Simulation summary

SSeSi (Pban, orthorhombic) / HSEsol / calculated largest energy gap near the Fermi level 2.841 eV / calculated HOMO-LUMO energy gap ΔE_HL 2.841 eV
Nb2O5 (P21/m), sheet, 1 layer / PBE+D3(BJ) / VBM depth below vacuum 9.29 eV; vs measured: Nb2O5 (phase not stated): ionisation energy 7.79 eV
Zn2SeTe (R3m), (11-20) surface, 6.2 Å film / HSE06@PBE / electron affinity 3.49 eV
(001)-oriented LuO4Ta surface (P2/c, monoclinic), t_film = 7.9 Å / DFT (PBE) / mean NN distance 1.948 Å / z_max − z_min of the slab's atomic positions 7.043 Å / shortest interatomic distance 1.844 Å
Sb2SnTe4, neutral Va_Te (6-fold site) in a sheet, 28-atom simulation cell / SCAN (remark: doubtful) / electron affinity 4.32 eV
B4HfNb (Immm, orthorhombic) / DFT (PBEsol) / ρ 9.263 g/cm3 / mean NN distance 2.013 Å / unit cell dimension a 3.113 Å / unit-cell edge length b 5.382 Å / length of lattice vector c 6.732 Å / avg. distance from Hf to its 12 NNs 2.462 Å
CdO (Fm-3m), Li substituting for Cd, 1 in 16 / DFT (PBEsol) / ΔE_sub -0.21 eV
AlAs2Ga (P3m1, trigonal), Zn_Ga (site 3 of 3), 1 of 9 replaced / MACE-MPA-0+D3(BJ) (machine-learned potential) / ΔE_sub 0.79 eV